DFT results

crystal  space group  functional  bulk elastic modulus [GPa]
HfSiO4  I41/amd  r2SCAN+U  237
F1 La2 N1  R3̄m, #166  r2SCAN meta-GGA  90
ordered Hg₀.₂Cd₀.₈S  R3m, #160  r2SCAN+rVV10  63
Co2 Fe1 Li3 O6  C2/m, #12  r2SCAN+U  157
O6 Pt2 Sr1  P3̄1m, #162  r2SCAN meta-GGA  101
O9 Ti1 V3  P2₁, #4  r2SCAN+U  79
Mg3 O12 Si4 Sr1  C2, #5  r2SCAN meta-GGA  110
Bi2 O5 S1  P1, #1  r2SCAN+rVV10  56
ordered MgTe₀.₅Se₀.₅  R3m, #160  r2SCAN+rVV10  43
BaCa2N2  P-3m1  r2SCAN+rVV10  69
YZr4N4  C2/m  r2SCAN meta-GGA  199
S2 Se1 Y2  Immm, #71  r2SCAN meta-GGA  55
Co1 Ga1 Mn1 Rh1  F4̄3m, #216  r2SCAN meta-GGA  169
Au7 Pd3  C2/m, #12  r2SCAN meta-GGA  163
Al8 Fe4 Lu1  I4/mmm, #139  r2SCAN meta-GGA  122
Hf5Ga3  I4/mcm  DFT (PBEsol)  127
Be1 Cs1 Te3 Y1  Cmcm, #63  r2SCAN+rVV10  23
H8 K2 Mg3  C2/m, #12  r2SCAN meta-GGA  28
MgNi4As2  P42/mnm  r2SCAN meta-GGA  150
CaCo2B2  I4/mmm  r2SCAN meta-GGA  112
B1 O3 P1 Sr3  P6₃/mmc, #194  r2SCAN meta-GGA  61
Si3 Y2 Zn1  Fddd, #70  r2SCAN meta-GGA  97
chalcopyrite cadmium silicon arsenide  -  r2SCAN+rVV10  71
Bi2 Eu1 O1 Ti2  P4/mmm, #123  r2SCAN meta-GGA  70